First-principles data

Formula & Symmetry & System & Functional & Remark & Result & measured \\
\hline
Cu$_2$YSb & No. 194 & - & MS0 & - & density of electronic states g(E) within roughly 0.2 eV on either side of the Fermi level 0.111 states/eV per atom & - \\
AuVTi$_2$ & No. 40 & - & DFT (LDA) & - & density of electronic states g(E) within roughly 0.2 eV on either side of the Fermi level 0.832 states/eV per atom & - \\
Fe7Al2 & P-3m1 & - & DFT-PBEsol & - & density of electronic states g(E) within roughly 0.2 eV on either side of the Fermi level 0.864 states/eV per atom; spin polarisation of the electronic states near the Fermi level -19.90 %; maximum site-projected spin moment 2.267 μ_B; E$_{MCA}$ (positive: easy axis, negative: easy plane) 0.012 meV atom⁻¹; MAE density (easy axis if positive) 0.163 MJ/m³; orbital contribution to the magnetic moment of the most magnetic element 0.050 μ_B & - \\
U2IrC2 & I4/mmm & - & PBEsol+SOC & - & density of electronic states g(E) within roughly 0.2 eV on either side of the Fermi level 2.104 states/eV per atom; maximum site-projected spin moment 0.446 μ_B; magnitude of the largest atomic orbital magnetic moment 0.406 μ_B & - \\
gamma′-Co$_3$Al & - & - & DFT (LDA) & - & density of electronic states g(E) within roughly 0.2 eV on either side of the Fermi level 1.709 states/eV per atom; mean Fermi velocity ⟨v$_F$⟩ 1.548 10⁵ m/s; spin polarisation of the electronic states near the Fermi level -64.55 %; maximum site-projected spin moment 1.238 μ_B & - \\
rock-salt PuSb & - & (001)-plane biaxial strain: +2.25%, cell clamped out of plane & mBEEF & - & density of electronic states g(E) within roughly 0.2 eV on either side of the Fermi level 3.305 states/eV per atom; mean Fermi velocity ⟨v$_F$⟩ 0.802 10⁵ m/s; spin polarisation of the electronic states near the Fermi level 95.71 %; maximum site-projected spin moment 5.213 μ_B; total energy per atom referenced to zero strain 13.26 meV atom⁻¹; mean in-plane stress (negative in compression) 2.970 GPa & unstrained PuSb (Fm-3m): ordered moment 0.63 μB (for Pu) \\
LaMg$_4$Ba$_3$ & No. 123 & - & DFT-HSE06 & - & density of electronic states g(E) within roughly 0.2 eV on either side of the Fermi level 0.589 states/eV per atom & - \\
BiZnCu & No. 63 & - & OFR2 & - & density of electronic states g(E) within roughly 0.2 eV on either side of the Fermi level 0.271 states/eV per atom & - \\
NbMoAl6 & P4/mmm & -1.5% uniaxial strain along [001] & WC & - & density of electronic states g(E) within roughly 0.2 eV on either side of the Fermi level 0.512 states/eV per atom & - \\
PtV$_3$N & No. 221 & - & WC & - & density of electronic states g(E) within roughly 0.2 eV on either side of the Fermi level 0.913 states/eV per atom & - \\
CdPb$_3$Se$_4$ & No. 123 & -4.5% axial strain along [110] at fixed cross-section & MS-B86bl & - & density of electronic states g(E) within roughly 0.2 eV on either side of the Fermi level 0.031 states/eV per atom & - \\
Pt3Au7 & Amm2 & - & DFT-PBEsol & - & density of electronic states g(E) within roughly 0.2 eV on either side of the Fermi level 0.509 states/eV per atom & - \\
AgCrZr$_2$ & No. 123 & under biaxial strain of +1% in the (001) plane & DFT-r2SCAN & - & density of electronic states g(E) within roughly 0.2 eV on either side of the Fermi level 0.943 states/eV per atom; mean Fermi velocity ⟨v$_F$⟩ 3.198 10⁵ m/s; total energy per atom referenced to zero strain 1.393 meV atom⁻¹; mean in-plane stress (negative in compression) 0.896 GPa & - \\
V$_4$C$_2$InSn & No. 187 & with the lattice vectors of V$_4$C$_2$SnGe & SCAN & - & density of electronic states g(E) within roughly 0.2 eV on either side of the Fermi level 0.598 states/eV per atom & - \\
WVSi3C5 & P3m1 & - & DFT-r2SCAN & - & density of electronic states g(E) within roughly 0.2 eV on either side of the Fermi level 0.283 states/eV per atom & - \\
Ir$_2$NpSi$_2$ & No. 129 & +2.25% uniaxial deformation along [001] & vdW-DF-cx & not the ground state & density of electronic states g(E) within roughly 0.2 eV on either side of the Fermi level 1.755 states/eV per atom; spin polarisation of the electronic states near the Fermi level 71.87 %; maximum site-projected spin moment 3.382 μ_B & - \\
CsCl-type CdO & - & under 6 GPa & DFT-r2SCAN & - & density of electronic states g(E) within roughly 0.2 eV on either side of the Fermi level 0.239 states/eV per atom; mean Fermi velocity ⟨v$_F$⟩ 1.508 10⁵ m/s & - \\
Al$_2$CuO$_4$ & No. 111 & - & MS-PBEl & - & density of electronic states g(E) within roughly 0.2 eV on either side of the Fermi level 0.492 states/eV per atom; spin polarisation of the electronic states near the Fermi level -100 %; maximum site-projected spin moment 0.637 μ_B & - \\
Ti4CoAl3 & Cm & +1% biaxial strain in the (001) plane, other dimensions held & DFT-r2SCAN & - & density of electronic states g(E) within roughly 0.2 eV on either side of the Fermi level 0.878 states/eV per atom; total energy per atom referenced to zero strain 2.696 meV atom⁻¹; mean in-plane stress (negative in compression) 2.742 GPa & - \\
WVB$_4$ & No. 47 & +1% uniaxial deformation along [100] & DFT-PBEsol & - & density of electronic states g(E) within roughly 0.2 eV on either side of the Fermi level 0.443 states/eV per atom; total energy per atom referenced to zero strain 1.357 meV atom⁻¹; uniaxial tensile stress (negative in compression) 5.435 GPa & - \\
ZnMgSSe & No. 10 & under 9 GPa & vdW-DF3-opt1 & - & density of electronic states g(E) within roughly 0.2 eV on either side of the Fermi level 0.178 states/eV per atom & - \\
Ta$_3$SiC & No. 63 & - & r²SCAN-L & - & density of electronic states g(E) within roughly 0.2 eV on either side of the Fermi level 0.417 states/eV per atom & - \\
Sn$_2$Li$_2$YCa & No. 164 & - & DFT (LDA) & - & density of electronic states g(E) within roughly 0.2 eV on either side of the Fermi level 0.461 states/eV per atom & - \\
Pd$_8$Hf & No. 139 & +3% uniaxial deformation along [001] & r²SCAN-L & - & density of electronic states g(E) within roughly 0.2 eV on either side of the Fermi level 0.948 states/eV per atom & - \\
CuV$_3$Ti$_2$ & No. 166 & - & HSEsol & - & density of electronic states g(E) within roughly 0.2 eV on either side of the Fermi level 0.801 states/eV per atom; G$_{Hill}$ 75.90 GPa; modulus of elasticity (Hill average) 199.4 GPa; single-crystal elastic constant C11 265.6 GPa; single-crystal elastic constant C12 145.8 GPa; single-crystal elastic constant C13 111.8 GPa & - \\
Au$_4$Pd$_5$ & No. 12 & - & DFT-PBEsol & - & density of electronic states g(E) within roughly 0.2 eV on either side of the Fermi level 1.036 states/eV per atom & - \\
GaAg$_2$Mg$_6$ & No. 164 & - & AM05 & - & density of electronic states g(E) within roughly 0.2 eV on either side of the Fermi level 0.289 states/eV per atom & - \\
LiCu$_2$Sc$_3$ & No. 123 & - & DFT-HSE06 & - & density of electronic states g(E) within roughly 0.2 eV on either side of the Fermi level 0.651 states/eV per atom; G$_{Hill}$ 33.00 GPa; modulus of elasticity (Hill average) 82.06 GPa; single-crystal elastic constant C11 112.0 GPa; single-crystal elastic constant C12 38.79 GPa; single-crystal elastic constant C13 36.55 GPa & - \\
Pt$_3$TcO$_6$ & No. 65 & under biaxial strain of -3% in the (010) plane & DFT-r2SCAN & - & density of electronic states g(E) within roughly 0.2 eV on either side of the Fermi level 0.433 states/eV per atom; total energy per atom referenced to zero strain 24.37 meV atom⁻¹; mean in-plane stress (negative in compression) -11.01 GPa & - \\
MoNbS$_4$ & No. 160 & under 1.5 GPa & GFN1-xTB (tight binding) & doubtful: it relaxed to a cell whose proportions differ from the given one's by over 8% & density of electronic states g(E) within roughly 0.2 eV on either side of the Fermi level 0.737 states/eV per atom & - \\
MoSn2S4Se2 & C2/m & -2% biaxial strain in the (001) plane & rev-vdW-DF2 & - & density of electronic states g(E) within roughly 0.2 eV on either side of the Fermi level 0.415 states/eV per atom; spin polarisation of the electronic states near the Fermi level 32.52 %; maximum site-projected spin moment 0.687 μ_B; total energy per atom referenced to zero strain 7.467 meV atom⁻¹; mean in-plane stress (negative in compression) -2.738 GPa & - \\
Cd$_2$Ba$_2$As$_2$O & No. 139 & - & DFT (LDA) & - & density of electronic states g(E) within roughly 0.2 eV on either side of the Fermi level 0.118 states/eV per atom & - \\